Computed values

Formula, System, Functional, Remark, Result
reaction between surface-bound MoH2 and one hydrogen adatom that leaves MoH and H2 adsorbed on the Si-terminated (10-11) face of hexagonal MoSi2, -, r2SCAN+rVV10//rev-vdW-DF2, this method puts whole depositions too far uphill; the surface itself rearranges; an adsorbed atom has sunk below the surface, ΔEr (each adsorbed species calculated separately) 1.06 eV
H-terminated Si0.5Ge0.5(100)-(2×1) (one H per dimer atom), "reaction Si-H* + HfCl4 → Si-Cl* + HfHCl3, lateral cell area: 1.22 nm²", optB88-vdW//r2SCAN+rVV10, not checked against measurements; one random arrangement of the alloy, reaction energy from the separated reactants to the adsorbed products 0.42 eV; E(separated products) − E(separated reactants) 1.09 eV; energy required to desorb the gaseous product 0.67 eV